Simulation summary

the reaction RuCp2(g) + 10 HCOOH(g) → Ru(s) + 20 CO(g) + 15 H2(g) by rev-vdW-DF2 (remark: this method missed its lab check, putting depositions too far uphill) → ΔE_elec of reaction 23.39 eV, reaction free energy at 200 °C with each gas at 1 bar 3.35 eV, reaction free energy at 300 °C with each gas at 1 bar -0.01 eV, reaction free energy at 400 °C with each gas at 1 bar -3.38 eV